Computed values

[r2SCAN shifted to the HSE06 gap] LiMoO6As in P2_1: refractive index n (λ → ∞) = 1.95, high-frequency dielectric constant = 3.81, index of refraction at 589 nm = 2.00, static electronic birefringence = 0.107, Δn at 589 nm = 0.114, Abbe number (ν_d) = 26
[r2SCAN+rVV10] AlAgTeSe in I2_12_12_1: shortest Al–Se bond length = 2.41 Å, shortest Al–Te bond length = 2.60 Å, shortest Ag–Se bond length = 2.69 Å
[DFT (r2SCAN)] Co3NbTi2 in Imma: Ti 3d projected DOS at the Fermi level (states/eV per Ti atom) = 0.67, Nb 4d projected DOS at the Fermi level (states/eV per Nb atom) = 0.74, Co 3d projected DOS at the Fermi level (states/eV per Co atom) = 0.21
[r2SCAN+rVV10] FeLaC in Fmmm: La 5d orbital occupancy per atom = 2.2, occupied La 5d band center relative to the Fermi level = -2.27 eV, La 4f orbital occupancy per atom = 0.2, occupied La 4f band center relative to the Fermi level = -1.92 eV, Fe 3d orbital occupancy per atom = 6.7, occupied Fe 3d band center relative to the Fermi level = -2.62 eV